At the SOGGA level, hexagonal Rh3Sn2Sr (P6mm) (at the lattice parameters of CaRh3Sn2) shows a density of states within about 0.2 eV of the Fermi level of 0.551 states/eV per atom.
According to rMS-RPBEl, orthorhombic S2Sc3Se (Immm) has a density of states within about 0.2 eV of the Fermi level of 0.541 states/eV per atom.
At the HSEsol+SOC level, tetragonal LaNi2P2 (I4/mmm) ((001) in-plane biaxial strain of +2%, no out-of-plane cell relaxation) shows a density of states within about 0.2 eV of the Fermi level of 0.304 states/eV per atom.
According to DFT (LDA), cubic PdSbTi6 (Pm-3) has a density of states within about 0.2 eV of the Fermi level of 1.029 states/eV per atom.
According to r2SCAN+SOC, RuO2 (P42/mnm) (+2% biaxial strain in the (110) plane) has a density of states within about 0.2 eV of the Fermi level of 0.512 states/eV per atom, an energy relative to the unstrained cell of 17.06 meV/atom and a mean in-plane stress, positive in tension of 12.67 GPa.
According to DFT-PBEsol, tetragonal CuYZr (P4/nmm) has a density of states within about 0.2 eV of the Fermi level of 0.814 states/eV per atom, a shear modulus (Hill average) of 27.27 GPa, a Young's modulus (Hill average) of 73.33 GPa, an elastic constant C11 of 102.2 GPa, an elastic constant C12 of 53.78 GPa and an elastic constant C13 of 67.96 GPa.
According to r2SCAN-L, trigonal C2NZr3 (P-3m1) has a density of states within about 0.2 eV of the Fermi level of 0.178 states/eV per atom.
According to DFT-HSE06, tetragonal RhSn2 (I4/mcm) (+2% biaxial strain parallel to (001)) has a density of states within about 0.2 eV of the Fermi level of 0.288 states/eV per atom and a mean in-plane stress, positive in tension of 4.862 GPa.
At the DFT-PBEsol level, ZrVSi (P4/nmm) (on the lattice of NbVSi) shows a density of states within about 0.2 eV of the Fermi level of 0.435 states/eV per atom, a Drude plasma energy (mean over directions) of 3.964 eV, a Drude plasma energy (in the basal plane) of 4.275 eV, a Drude plasma energy (along c) of 3.255 eV, a resistivity times mean free path, ρλ (mean over directions) of 14.27 10⁻¹⁶ Ω m² and a resistivity times mean free path, ρλ (in the basal plane) of 12.37 10⁻¹⁶ Ω m².
According to OFR2, full-Heusler GeRu2Ti ([110], [001] shear strain component = +1.8%) has a density of states within about 0.2 eV of the Fermi level of 0.045 states/eV per atom, an energy relative to the unstrained cell of 1.812 meV/atom and a shear stress of 2.213 GPa.
At the DFT-HSE06 level, hexagonal BaIn5 (P6/mmm) shows a density of states within about 0.2 eV of the Fermi level of 0.524 states/eV per atom.
According to DFT (LDA), C54-titanium disilicide (-1.6% biaxial strain parallel to (100)) has a density of states within about 0.2 eV of the Fermi level of 0.358 states/eV per atom.
According to DFT-r2SCAN, tetragonal CuNbTi (P4/nmm) has a density of states within about 0.2 eV of the Fermi level of 0.874 states/eV per atom, a Drude plasma energy (mean over directions) of 5.231 eV, a Drude plasma energy (in the basal plane) of 5.847 eV, a Drude plasma energy (along c) of 3.704 eV, a resistivity times mean free path, ρλ (mean over directions) of 7.850 10⁻¹⁶ Ω m² and a resistivity times mean free path, ρλ (in the basal plane) of 6.266 10⁻¹⁶ Ω m².
At the r2SCAN-L level, cubic Mo3Ti5 (Im-3m) shows a density of states within about 0.2 eV of the Fermi level of 1.665 states/eV per atom.
At the DFT-HSE06 level, cubic InPd2 (Fd-3m) shows a density of states within about 0.2 eV of the Fermi level of 0.497 states/eV per atom.
According to DFT-HSE06, hexagonal yttrium dicarbide (YC2) (P6/mmm) (at the lattice parameters of YB2) has a density of states within about 0.2 eV of the Fermi level of 0.384 states/eV per atom and a mean Fermi velocity of 7.409 10⁵ m/s.
According to MGGAC, B27 titanium monosilicide ([100], [010] shear strain component = +2.25%) has a density of states within about 0.2 eV of the Fermi level of 0.262 states/eV per atom.
At the optPBE-vdW level, trigonal Ge2TaTi3 (P-3m1) shows a density of states within about 0.2 eV of the Fermi level of 0.654 states/eV per atom.
According to DFT (LDA), Ta2CrIr (P4/mmm) has a density of states within about 0.2 eV of the Fermi level of 0.648 states/eV per atom and a mean Fermi velocity of 3.980 10⁵ m/s.
At the AM05 level, trigonal Ag2As2Ca (P-3m1) shows a density of states within about 0.2 eV of the Fermi level of 0.551 states/eV per atom.
According to r2SCAN-L, rhombohedral IrMo3Zr2 (R-3m) has a density of states within about 0.2 eV of the Fermi level of 0.772 states/eV per atom.
According to DFT-r2SCAN, cubic AlPt3 (Pm-3m) has a density of states within about 0.2 eV of the Fermi level of 0.651 states/eV per atom and a mean Fermi velocity of 4.017 10⁵ m/s.
According to DFT-r2SCAN, PdSnS2 (R-3m) has a density of states within about 0.2 eV of the Fermi level of 0.541 states/eV per atom, a mean Fermi velocity of 5.862 10⁵ m/s, a Drude plasma energy (mean over directions) of 5.550 eV, a Drude plasma energy (in the basal plane) of 5.526 eV, a Drude plasma energy (along c) of 5.596 eV and a resistivity times mean free path, ρλ (mean over directions) of 10.41 10⁻¹⁶ Ω m².
According to DFT-HSE06, cubic MgNi4Zr (F-43m) has a density of states within about 0.2 eV of the Fermi level of 0.420 states/eV per atom.
According to DFT-r2SCAN, tetragonal Sn2ZnZr (P4/mmm) (at the lattice parameters of ZrZnAl2) has a density of states within about 0.2 eV of the Fermi level of 0.417 states/eV per atom and a mean Fermi velocity of 7.538 10⁵ m/s.
At the DFT (LDA) level, ScGaAl (P-6m2) shows a density of states within about 0.2 eV of the Fermi level of 0.369 states/eV per atom and a mean Fermi velocity of 5.532 10⁵ m/s.
According to DFT-HSE06, InAl2NAs2 (Cm) (at 12 GPa) has a density of states within about 0.2 eV of the Fermi level of 0.021 states/eV per atom.
At the DFT-HSE06 level, monoclinic SSnTe (C2/m) shows a density of states within about 0.2 eV of the Fermi level of 0.115 states/eV per atom.
At the SCAN+rVV10 level, hexagonal Ca5Pd (P-62m) shows a density of states within about 0.2 eV of the Fermi level of 0.797 states/eV per atom.
According to DFT-HSE06, HfMo2SiC4 (P3m1) has a density of states within about 0.2 eV of the Fermi level of 0.160 states/eV per atom.
According to optB88-vdW, hexagonal Cu2Sn2YZr (P-6m2) has a density of states within about 0.2 eV of the Fermi level of 0.387 states/eV per atom.
According to DFT-HSE06, tetragonal Au3MgMo2 (P4/mmm) (at the lattice parameters of MgMo2Rh3) has a density of states within about 0.2 eV of the Fermi level of 0.553 states/eV per atom.